Calculated properties

MgCd3ZnTe5 in Cm by DFT-PBEsol → ΔE$_f$ -0.46 eV per atom
Ni$_2$NBr in P3m1 by DFT-PBE → ΔE$_f$ 0.28 eV per atom
Te$_3$O$_4$ in Pmmm by PBE+D3(BJ) (remark: doubtful) → ΔE$_f$ -0.53 eV per atom
ordered Ta$_{0.25}$Nb$_{0.75}$ in Pm-3n by PW91 → ΔE$_f$ 0.07 eV per atom
ordered In$_{0.8}$Ga$_{0.2}$As in Imm2 by DFT-r2SCAN → ΔE$_f$ -0.40 eV per atom
In3P2As in Imm2 by PET-OMat-S (machine-learned potential) → ΔE$_f$ -0.23 eV per atom
VW2Si6 in C2/m by DFT-PBEsol → ΔE$_f$ -0.48 eV per atom
HfS$_2$, freestanding sheet by PET-OMat-S (machine-learned potential) → ΔE$_f$ -1.59 eV per atom